compound, space group, system, functional, remark, result
pristine Mo(110), -, "band of the antisymmetric deformation of CH3 bonded to Mo and Si (mixed with the umbrella of CH3 bonded to Mo and Si; the lower in wavenumber of 2 such; one mode per cell) at the reacting site before the step Cl* + SiMe3* → SiMe3Cl (earlier: SiMe3Cl dissociates at its bond to Cl), 1.1 nm² cell", DFT-PBEsol, such values missed their lab check in r2SCAN+rVV10, harmonic wavenumber 1214 cm-1
bixbyite In₂O₃, -, "N(O)–W(In) center, charge +2, C1 symmetry, local vibrational mode: the 2nd highest of 6, mostly of atoms other than the defect's N", DFT (r2SCAN), "its lab check passed, but had no case like this", harmonic wavenumber 692 cm-1; harmonic wavenumber (¹⁵N in place of ¹⁴N at the defect's N) 691 cm-1
Si(111) slab with a single H atom adsorbed on every top-layer atom, -, "band of the rock of CH3 bonded to Si (mixed with the antisymmetric Si-C stretch of CH3 bonded to Si; the lower in wavenumber of 2 such; 2 modes per cell) at the reacting site after the step Si-H* + SiMe3(NMe2) → Si-SiMe3* + HNMe2, 1.2 nm² cell", r²SCAN+rVV10, the product may have lower forms, harmonic wavenumber (intensity-weighted mean) 745 cm-1
HfO₂, Pca2₁, "Hᵢ–Hᵢ center, charge -2, C1 symmetry, local vibrational mode: the highest of 6", HSE06 at r²SCAN's lattice, -, "harmonic wavenumber (96-site cell, one k-point) 1694 cm-1"
amorphous InGaZnO₄ with a surface OH density of 6.9 nm⁻², -, "band of the bend of OH bonded to Hf and In (the lower in wavenumber of 2 such; one mode per cell) at the reacting site before the step O-H* + O-HfCl3* → (O)2HfCl2* + HCl (earlier: HfCl4 binds at O-H and loses Cl as HCl), 1.2 nm² cell", r²SCAN+rVV10, "such values missed their lab check in r2SCAN+rVV10; one small patch, and a learned potential made the glass", harmonic wavenumber 871 cm-1; harmonic wavenumber with D in place of H 635 cm-1
α-cristobalite SiO2(101) with 4.9 single silanols per nm², -, "band of the Si-O stretch of OH bonded to Si (mixed with the motion of the slab's own bonds; bend of OH bonded to Si; the higher in wavenumber of 2 such; 4 modes per cell) at the reacting site after the step Zn-O-H* + HfCl4 → Zn-O-HfCl3* + HCl (earlier: ZnMe2 binds at O-H and loses Me as CH4, then H2O replaces the grafted group's Me with OH, releasing CH4), 1.6 nm² cell", r²SCAN+rVV10, such values missed their lab check in r2SCAN+rVV10; the product may have lower forms, harmonic wavenumber (intensity-weighted mean) 942 cm-1; harmonic wavenumber with D in place of H 932 cm-1
β-Si₃N₄(0001) with surface densities of 6.0 nm⁻² for NH₂ and 6.0 nm⁻² for NH, -, "band of the wag of NH2 bonded to Hf and Si (the 4th highest in wavenumber of 4 such; one mode per cell) at the reacting site after the step N-H* + HfBr4 → N-HfBr3* + HBr, 1.5 nm² cell", rev-vdW-DF2, "such values missed their lab check in r2SCAN+rVV10; the product may have lower forms; less sure, as it couples to atoms that were held", harmonic wavenumber 746 cm-1
hydroxylated alpha-Al₂O₃ (0001) carrying 15.3 × 10¹⁴ bridging OH/cm², -, "band of the bend of OH bonded to two Al (the highest in wavenumber of 3 such; one mode per cell) at the reacting site after the step O-H* + O-Hf(OH)3* → (O)2Hf(OH)2* + H2O (earlier: HfCl4 binds at O-H and loses Cl as HCl, then H2O replaces the grafted group's Cl with OH, releasing HCl (three times)), 1.4 nm² cell", r²SCAN+rVV10, such values missed their lab check in r2SCAN+rVV10; the product may have lower forms, harmonic wavenumber 1002 cm-1; harmonic wavenumber with D in place of H 734 cm-1